zirconium silicide (ZrSi) (space group P6_3/mmc), -1.6% (0001) biaxial strain / LDA (remark: doubtful: the k-mesh, or the interpolation on it, may be too coarse) / DOS near EF (about ±0.2 eV) 0.392 states/eV per atom / average electron speed at the Fermi level 3.861 10⁵ m/s
ordered Ta0.5Nb0.5Ru3 (space group P4/mmm), +1.5% axial strain along [100] at fixed cross-section / LDA / DOS near EF (about ±0.2 eV) 1.189 states/eV per atom
cubic AlAs, pressurized to 3 GPa / MS2 / electron effective mass 0.31 m0; vs experiment: AlAs (zincblende, F-43m) at ambient pressure: electron mass = 0.35 m_e (300 K)
BeZnSeTe (space group P3m1), +3% (0001) biaxial strain / RPBE / cell volume per atom 25.2 Å³/atom
lithium carbide (LiC) (space group Immm), -2.25% (100) biaxial strain / PBE / distance from Li to its farthest first-shell neighbor 2.526 Å / out-of-plane strain ε⊥ for the (100) orientation 0.757 %
SnSi7C8 (space group P3m1), +1.6% biaxial strain in the (0001) plane, other dimensions held / HSE06@PBE / calculated VBM–CBM gap 1.97 eV
ordered Hf0.25Zr0.25Ti0.5Si (space group Pm) / r2SCAN+rVV10 / DOS near EF (about ±0.2 eV) 0.264 states/eV per atom
ordered Ba0.5Ca0.5TiO3 (space group Amm2) / WC / hole conductivity effective mass (directional harmonic mean) 1.252 m0